## α-cristobalite SiO2(101) with 4.9 F atoms per nm², ligand transfer F* + WCl6 → Cl* + WFCl5, which hands Cl to a top Si atom (originally bonded to 3 O and 1 F), in-plane supercell area: 1.63 nm2
RPBE//r2SCAN+rVV10 results
remark: not checked against measurements
ΔE_ads before reaction (negative if bound): 0.32 eV
overall reaction energy, separated reactants to separated products: 0.27 eV
reaction energy with products still adsorbed, relative to the separated reactants: 0.58 eV
energy change on desorption of the gaseous product: -0.32 eV

## bare WC(0001), ending in W, ordered monolayer of the carboxylic acid C5H10O2 (R-COOH → RCOO* + ½ H2, R = butyl), 3.9 molecules/nm², 2 per cell
optB88-vdW on rev-vdW-DF2 geometries results
remark: not checked against measurements; noisy by about 0.05 eV
work function of the bare surface: 5.10 eV

## amorphous ternary oxide containing gallium and zinc in a mole ratio of 1 to 2, O atom (neighbours Zn at 1.91 Å (which has 4 O), Zn at 1.96 Å (5 O), Zn at 1.99 Å (5 O), Zn at 2.00 Å (5 O)), sample 3, generated by quenching, no defect introduced, smeared by 1 eV, energy axis anchored to the peak position measured for ZnO
LAK with a full core hole on r2SCAN geometries results
remark: such values missed their lab check; a learned potential made the glass
O K-edge XANES onset energy at σ = 0.25 Mb: 532.16 eV
absorption-weighted mean photon energy ⟨E⟩ at the O K edge from 528 to 548 eV: 538.91 eV
E_peak (O K-edge XAS, peak 1 of 3): 535.0 eV
energy of the 2nd of 3 maxima in the oxygen K-edge X-ray absorption spectrum: 544.3 eV
energy of the 3rd of 3 absorption maxima at the oxygen K edge: 546.7 eV

## adsorbed AlI on Al-terminated NiAl(100)
RPBE//rev-vdW-DF2 results
remark: the same calculation in rev-vdW-DF2 missed its lab check on binding energies
harmonic ΔG_ads at 200 °C, 10 Pa: -1.30 eV
harmonic ΔG_ads at 300 °C, 10 Pa: -1.05 eV
harmonic ΔG_ads at 400 °C, 10 Pa: -0.80 eV

## HfO2 (space group Pca21), Mg on Hf's site, net spin 0 μB at charge 0 and 1 μB at charge -1
HSE results
remark: one charge is never the lowest (negative U); one vibration describes it poorly; from an extrapolated curve; such values missed their lab check
SHR in charge state 0, from the geometry of charge state -1: 41

## cubic SrTiO3 (Pm-3m) with W on 3.7% of the Ti sites (6.2×10²⁰ cm⁻³), periodic array of neutral dopants, at the undoped r2SCAN lattice, no spin-orbit coupling
r²SCAN results
remark: not checked against measurements
Fermi level referenced to the CBM in the charged, jellium-compensated undoped cell with as many conduction electrons: 0.168 eV

## zinc-blende ZnSe (space group F-43m, cubic), B on the Se site, defect charge -1, spin moment 2 μB, concentration 1·10²⁰ cm⁻³, neglecting scattering by free electrons and holes
PBEsol (partly with r2SCAN force constants) + T-matrix and Boltzmann transport results
remark: the same calculation in r2SCAN missed its lab check on dopants that give free carriers; the defect's scattering is probably a little low; leaves out scattering by the defect's spin or reorientation; from a small supercell, whose images affect the defect strongly
κL reduction at 300 K: 25 %
1/κ_defective − 1/κ_pristine at 300 K: 18 m K/kW

## gaseous AlMe2(CF3), name: dimethyl(trifluoromethyl)aluminium
G0W0@ωB97X-D3(BJ)//ωB97X-D3(BJ) results
BE of occupied level 1 (levels counted from the highest, degeneracies grouped): 10.9 eV

## protolytic elimination of HI from TaI5 + PH3 to form Ta(PH2)I4 in the gas phase
transition-state theory with Eckart tunneling on CCSD(T)//ωB97X-D3(BJ) results
remark: the same calculation in ωB97M-V missed its lab check on rates; its basis overbinds saddles with such heavy atoms, so the barrier is probably too low
decadic logarithm of the reaction rate constant in cm³ per molecule per second at 100 °C in the high-pressure limit: -23.1
decadic logarithm of the reaction rate constant in cm³ per molecule per second at 200 °C in the high-pressure limit: -21.1
decadic logarithm of the reaction rate constant in cm³ per molecule per second at 300 °C in the high-pressure limit: -19.7
decadic logarithm of the reaction rate constant in cm³ per molecule per second at 400 °C in the high-pressure limit: -18.7

## hydroxylated (001) surface of anatase TiO2 with 4.7 terminal OH groups per nm², surface O atom (bonded to H and 2 Ti, and to Ti of the adsorbate; 1.2 Å below the adsorbate-free surface's top heavy atom) beside the adsorbed product of the step O-Ti(OEt)3* + H2O → O-Ti(OH)(OEt)2* + EtOH (earlier: Ti(OEt)4 monomer binds at O-H and loses OEt as EtOH), adsorbed at an areal density of 0.78/nm²
HSE06 ΔSCF on r2SCAN+rVV10 geometries results
remark: its lab check passed, but had no case like this; the real surface's full reconstruction is left out; the product may have lower forms
O 1s BE (vs. E_vac of the adsorbate-free surface, one-point calibration to experiment): 537.09 eV
O 1s binding energy shift relative to the substrate peak: 1.33 eV

## a single Ga adatom on bare GaAs(110)
HSE06//r2SCAN+rVV10 results
remark: the same calculation in r2SCAN+rVV10 missed its lab check on barriers
lowest hopping diffusion barrier: 0.146 eV
hopping barrier in the direction with the second-lowest diffusion barrier: 0.573 eV

## wurtzite AlN (space group P63mc), Be on Al's site next to a vacancy of N, charge 0, atom: N with 1 Be at 1.71 Å and 3 Al at 1.88 Å, 1.7 Å from the defect
r2SCAN ΔSCF results
remark: such values missed their lab check
ΔEB(N 1s) relative to the perfect crystal: -0.23 eV
initial-state N 1s binding-energy shift with respect to the pristine crystal: -0.17 eV
screening contribution to the N 1s binding-energy shift with respect to the pristine crystal: -0.06 eV

## atomic H adsorbed on Al-terminated RuAl(100) precovered with 1.9 dmbd per nm², 1.61 nm² cell, dmbd: 2,3-dimethylbutadiene
RPBE//rev-vdW-DF2 results
remark: the same calculation in rev-vdW-DF2 missed its lab check on clean surfaces; the clean surface's cell may differ in width
ΔΔE_ads vs. clean surface (positive = weaker binding): 0.04 eV

## an O vacancy in amorphous In-Ga oxide (In:Ga = 1:1), mean over sites
r²SCAN results
remark: a learned potential made the glass; not checked against measurements; the RPA puts such levels lower in energy; some of its traps are shallow in r2SCAN, and may ionise in a larger cell
(2+/0) defect level below the bottom of the conduction band: -0.48 eV

## gallium antimonide-I, Cu on the Ga site, total magnetic moment 1 μB for q = -1 and 0 μB for q = -2
DD-r2SCAN results
remark: depends on the cell's size; such barriers missed their lab check, and real ones can be far lower
classical thermal barrier for electron capture from the 1D configuration-coordinate model, starting charge state -1: 0.67 eV
Marcus barrier height for electron trapping at the defect with charge -1: 1.27 eV
non-radiative hole-capture barrier by Marcus theory, starting from charge state -2: 0.47 eV

## cubic SrTiO3 (Pm-3m) with Ge on 3.7% of the Ti sites (6.2×10²⁰ cm⁻³), periodic array of neutral dopants, at the undoped r2SCAN lattice, site symmetry m-3m
r²SCAN results
remark: not checked against measurements
mean Ge nearest-neighbour bond length: 1.911 Å
displacement Δr of Ge relative to the host lattice site: 0.00 Å
mean radius R1 of the replaced atom's first coordination shell in the dopant-free host: 1.953 Å

## OH/H-terminated Si(100)-(2×1) (one of each per dimer, all OH on the same side of the dimer row), band of the Si-O stretch of O bonded to Hf and Si (mixed with the symmetric Hf-O stretch of O bonded to Hf and Si; the higher in wavenumber of 2 such; one mode per cell) at the reacting site after the step O-H* + O-HfCl3* → (O)2HfCl2* + HCl (earlier: HfCl4 binds at O-H and loses Cl as HCl), slab model with a cell area of 1.2 nm²
GGA-PBEsol results
remark: not checked against measurements; the product may have lower forms
out-of-plane IR intensity per cell: 280 km/mol

## the gas-phase insertion RhH(CO)4 + SiF2 → Rh(SiHF2)(CO)4
ωB97M-V//ωB97X-D3(BJ) results
remark: this method missed its lab check on activation energies
activation enthalpy ΔH‡ at 298 K for the singlet pathway from isolated reactants: 101.8 kJ mol⁻¹

## copper dialuminide (CuAl2) (space group I4/mcm, tetragonal), O_i-S_i defect pair, θ phase, 96-atom host supercell, pair separation 2.84 Å, 2 common host neighbors, O coordinated by 4 Al and S by 4 Al
r²SCAN results
remark: not checked against measurements; the lone S has another site of nearly the same energy; may not be converged with the k-mesh
binding energy (positive for attraction): 0.013 eV

## amorphous ternary oxide containing gallium and zinc in a mole ratio of 5 to 1, Zn atom (bonded to 5 O; to 4 O without the defect; 3.19 Å from the defect) at interstitial H (charge -1; as a hydroxyl; nearest metals Ga at 2.3 Å, Zn at 2.4 Å, Ga at 2.6 Å, Ga at 3.1 Å and Zn at 3.2 Å)
LAK on r2SCAN geometries results
remark: such values missed their lab check; a learned potential made the glass; metals trap two of the electrons
⁶⁷Zn quadrupole coupling constant (C_Q): 13.7 MHz

## gaseous SiCl3(hfac), name: trichloro(hexafluoroacetylacetonato)silane
ωB97X-D3(BJ) results
minimum center–ligand bond length r(Si–Cl): 2.003 Å
longest Si–Cl distance from the central atom to a ligand: 2.018 Å
minimum center–ligand bond length r(Si–O): 1.644 Å
longest Si–O distance from the central atom to a ligand: 3.111 Å
min ∠Cl-Si-Cl: 109 degrees
θ_max(Cl–Si–Cl): 113 degrees

## θ-TaN(0001), with a full layer of NH in the places of the next N, C atom (in C6H18HfN3; bonded to 3 H and N; one of 6 alike) of the adsorbed product of the step N-H* + Hf(NMe2)4 → N-Hf(NMe2)3* + HNMe2, coverage 1.12 per nm²
PBEsol ΔSCF on r2SCAN+rVV10 geometries results
remark: not checked against measurements; an idealized termination; the program warned about the relaxation's electronic state; the slab is probably too thin, so it may be 0.4 eV off; the product may have lower forms; the hole is probably overscreened in this small cell
core-level C 1s binding-energy shift (relative to C bonded to 3 H and N in gaseous Hf(NMe2)4, a mean over 8 such atoms, after adding the adsorbate-free surface's work function): -2.41 eV

## trinickel silicide (Ni3Si) (space group Pm-3m, cubic), one P atom captured by the Si monovacancy, P adjacent to 12 Ni
r²SCAN results
remark: not checked against measurements; the small cell strains the interstitial, raising its energy
vacancy trapping energy of interstitial phosphorus neglecting zero-point energy (positive when trapping is favorable): 6.01 eV
ZPE-corrected binding energy of interstitial phosphorus to the vacancy (positive for attraction): 6.05 eV

## amorphous hydrogenated silicon carbide (a-SiC:H) containing 42 at.% hydrogen (Si40C44H60 model), reaction Si-Si + H2S → Si-SH + H-Si of one molecule with one Si-Si bond, attack on one representative Si center with 1 H, 2 C and 1 Si neighbors, breaking its 2.39 Å bond to Si with 2 C and 2 Si neighbors at 95°, 115° and 130° to that bond
r2SCAN+rVV10 results
remark: the glass is a bond-switching model
ZPE correction to the energy of the reactant complex (relative to the isolated molecule and pristine glass): 0.10 eV
ΔE_ZPE for the reaction (starting from the free gas and the empty glass): 0.09 eV

## conversion of aqueous [Sn(C3H4N2)(H2O)3]²⁺ to [Sn(C3H4N2)2(H2O)3]²⁺ by uptake of one C3H4N2, ligand, in any protonation state: pyrazole
LC-ωPBE-D3(BJ)/SMD//B3LYP-D4 with no outer waters results
remark: the same calculation in ωB97M-V/SMD missed its lab check; the method's mean absolute error on like measurements is 10.4 log units
log10 K_assoc at T = 25 °C: 0.3

## alpha-alumina, Rh on the Al site, charge +1, spin 1/2, about C1 symmetry, nucleus: O with 3 Al at 1.89 to 2.05 Å and 1 Rh at 1.97 Å, 1.97 Å from the atom with the most spin
HSE results
¹⁷O A_iso: -2.56 MHz
anisotropic part b of the ¹⁷O hyperfine interaction (A∥ = a_iso + 2b): -6.13 MHz
eQV_zz/h at the ¹⁷O nucleus: -4.28 MHz
EFG asymmetry (Vxx − Vyy)/Vzz: 0.81
net spin within the atom's Voronoi cell: 0.027 electrons
l = 1 component of the spin population in the atom's PAW sphere: 0.019 electrons

## wurtzite AlN with Mg and Zr substituting for 12.5% and 12.5% of all cations, respectively, and occupying entire [0001] cation columns, stress-free conditions, Al36Mg6Zr6N48 computational cell, concerted polarization reversal of the whole cell via the layered hexagonal geometry
HSE06 on r2SCAN+rVV10 geometries results
remark: not checked against measurements
ferroelectric switching barrier: 149.6 meV per formula unit

## polar orthorhombic (Pca21) HfO2 with Lu on 6.25% of the cation sites and compensating vacancies on 1.56% of the O sites, (111) thin film under -2% epitaxial strain, equal biaxial, one Hf30Lu2O63 SQS supercell, single-domain, Cartesian 1 along the longest lattice vector of the polar cell, 3 along +P with fluorite as the zero of polarization
r2SCAN+rVV10 results
remark: not checked against measurements
e33: -1.57 C m⁻²
e31: -0.94 C m⁻²
e32: -1.41 C m⁻²
e15: -0.09 C m⁻²
e24: 0.67 C m⁻²

## the reaction CH3CH(CH3)CH3* → CH3CH(CH2)CH3* + H* on Al/Cu-terminated η2-CuAl(001) (axes b < c < a)
optB88-vdW//rev-vdW-DF2 results
remark: not checked against measurements
reaction energy for separately adsorbed reactants and products: -0.10 eV

## reaction AlH3(N(CH3)3)* → AlH2(N(CH3)3)* + H* on Ru(0001) precovered with 2.5 acac per nm², 1.59 nm² cell, acac: acetylacetonate
optB88-vdW//rev-vdW-DF2 results
remark: the same calculation in rev-vdW-DF2 missed its lab check on clean surfaces' barriers
forward barrier Ea,fwd, referenced to the adsorbed reactant: 0.18 eV
ETS relative to the gas-phase reactant: -3.11 eV

## WO2(OH)–OWO2OH + H3O⁺(aq) (W–O acid hydrolysis, WO3 cluster model), 3 more waters included explicitly, 1 mol dm⁻³ etchant, proceeds by hydrolysis
ωB97M-V/SMD//B3LYP-D4 results
remark: this method missed its lab check; includes the metal's uptake of water; the metal may hold too few waters; forms with a further bridge, which can be much lower, were left out
complexation free energy at 25 °C (reactant complex minus separated reactants): -19.3 kJ mol⁻¹
free energy barrier to W–O bond breaking measured from the isolated reactants at 25 °C: 23.9 kJ mol⁻¹
ΔG(separated reactants → product complex) at 25 °C: 9.9 kJ mol⁻¹

## gaseous Zn(dmae)2, name: bis(2-dimethylaminoethoxo)zinc
G0W0@ωB97X-D3(BJ)//ωB97X-D3(BJ) results
remark: not checked against measurements
BE of occupied level 2 (levels counted from the highest, degeneracies grouped): 8.5 eV
BE of occupied level 3 (levels counted from the highest, degeneracies grouped): 9.0 eV
BE of occupied level 4 (levels counted from the highest, degeneracies grouped): 9.8 eV
BE of occupied level 5 (levels counted from the highest, degeneracies grouped): 10.3 eV
BE of occupied level 6 (levels counted from the highest, degeneracies grouped): 12.7 eV
BE of occupied level 7 (levels counted from the highest, degeneracies grouped): 12.7 eV